DFT results

Task: estimate the HSE06+D3(BJ) result for an O dangling bond (backed by three Hf) with added H near the interface of amorphous HfO2 on monolayer WS2 (1.5 Å into the amorphous HfO2 from interface 2) (remark: one site in one model; shallow levels aren't counted; a lower structure may be missing).
Answer: most stable charge state from VBM to CBM of ML WS₂ 0.00 e